Formula	Case	Functional	Remark	Result
Si(100)-(2×1):Cl with one Cl on each dimer atom	etch step (*Si)SiCl3 → *SiCl + SiCl2(g) (SiCl2 leaving; once the site has reacted with 2 Cl2; Ge in place of one of the site's Si neighbours), periodic surface cell, 1.18 nm² in area	r2SCAN+rVV10	includes the strain of a crowded layer	zero-point energy correction to the barrier height -0.03 eV; zero-point energy correction to the reaction energy, products separated -0.07 eV
vitreous Si3N4	one Ar atom	r2SCAN on r2SCAN+rVV10 geometries	not checked against measurements; a learned potential made the glass	solution energy E_sol at the lowest-energy site (gas-phase reference, negative = bound, median over 5 simulation cells) 1.45 eV
3C-carborundum	Al interstitial defect (Al_i), charge state +3, free-carrier scattering neglected, defect concentration 1 × 10²⁰ cm⁻³, T = 300 K, RTA	r2SCAN + T-matrix and Boltzmann transport	this method missed its lab check on dopants that give free carriers; the defect's scattering is probably a little low; may not be converged in the phonon mesh	frequency below which phonons carry 50% of the heat 3.1 THz; phonon MFP at 50% thermal conductivity accumulation 1100 nm
O-vacancy defect in a-In-Ga-Zn-O of metal composition In:Ga:Zn = 4:2:3 (atomic)	structure 5, 168 atoms per cell	HSE06 (relaxed in HSE06)	a learned potential made the glass; not checked against measurements; the RPA puts such levels lower in energy	depth of the thermodynamic transition level ε(+2/0) below the CBM, using the most stable site for each charge -0.25 eV
gaseous BMe2(NMe3)	name: dimethyl(trimethylamine)boron	ωB97X-D3(BJ)	-	zero-point energy E_ZP 5.501 eV
AlN(0001), with NH2 on three in four of the top Al atoms and NH3 on the rest	Cl atom (bonded to Hf; accepting an H bond from N; one of 4 alike) of intact adsorbed HfCl4, coverage 1.00 per nm²	r2SCAN on r2SCAN+rVV10 geometries	the slab has an unscreened polarization field	ground-state Bader charge of Cl -0.67 e; final-state Bader charge of Cl, including the core-hole charge 0.04 e; gain in QTAIM electron population of the adsorbate due to the core hole (exaggerates the charge transfer) 0.18; full span of initial-state Cl 2p3/2 XPS shifts within the set of like atoms (highest − lowest) 0.33 eV
α-quartz silicon(IV) oxide	As-H pair (As_Si–H_i), spin magnetic moments of 0 and 1 μB in charge states 0 and -1, respectively	DD-r2SCAN	it has rearranged away from the named sites; one charge is never the lowest (negative U); from an extrapolated curve; such values missed their lab check	Franck–Condon relaxation energy in charge state -1 after a vertical transition from charge state 0 2.41 eV
a-Al2O3 on a-SiO2	O vacancy (charge 0; 1.7 Å into the amorphous SiO2 from the interface; nearest its centre are Si at 1.4 Å, Si at 1.4 Å and O at 2.2 Å) in a stack	PBEsol on HSE06 geometries	atoms' shifts narrowly missed their lab check; one small model of the interface	initial-state contribution to the defect-induced O 1s binding-energy shift ΔE_B, averaged over 2 atoms at a distance of 3.8 Å from the defect center 0.00 eV; initial-state contribution to the defect-induced Al 2p binding-energy shift of an atom 3.9 Å from the defect's center 0.09 eV
ZrN in amorphous form	rapidly cooled from the liquid state	LDA on PBEsol geometries	a learned potential made the glass	DOS at E_F 0.37 states/(eV atom); energy above the Fm-3m crystal 0.551 eV/atom
gas-phase ligand exchange Pt(MeCp)(CH3)3 + SiH3N(CH3)2 → Pt(N(CH3)2)(MeCp)(CH3)2 + SiH3CH3	-	r2SCAN-D4//ωB97X-D3(BJ)	not checked against measurements	activation enthalpy at 298 K relative to the separated reactants on the singlet surface 164.1 kJ/mol
otherwise hydrogen-covered germanium (110) surface	reaction AsCl3(g) → AsCl2* + Cl* (dissociative adsorption) at two bonded surface atoms (bare Ge and bare Ge), slab model with a 1.36 nm² lateral cell	r2SCAN+rVV10	-	d(As–Ge) at the TS (bond formed) 2.84 Å; d(Cl–Ge) at the TS (bond formed) 2.51 Å; R(As-Cl) in the transition-state geometry, bond broken 2.45 Å; lower bound on the TS imaginary frequency 81 cm⁻¹
H-passivated Si(001)-2×1, except at the reaction site, with a single P atom in the closest non-bonded top-layer site of the same type	reaction Cl* + H* → HCl(g) (recombinative desorption) at the two atoms of one dimer (Si-Cl and Si-H), P with no H attached, in-plane cell area 2.36 nm2	rev-vdW-DF2//r2SCAN+rVV10	not checked against measurements; a bare dimer is flat rather than buckled in some state	ΔE_rxn (separated products) 2.79 eV; surface reaction energy excluding product desorption 2.73 eV; energy of desorption of the gaseous product 0.06 eV